compound & theory & P-L bond length in the reactant (L = leaving ligand, bound through N) [Å] & Σ(Wiberg-Mayer bond orders) to the leaving ligand & inverse compliance constant of the breaking bond [N/m] & sum of Bader atomic charges over the leaving ligand in the reactant [e] & non-ZPE-corrected dissociation energy to fragments in their unrelaxed geometries [kJ mol⁻¹] \\
\hline
the gas-phase reaction P(NiPr2)3 → P(NiPr2)2 + NiPr2 & PBE0-D3(BJ) & 1.710 & 0.90 & 341 & -0.71 & 295 \\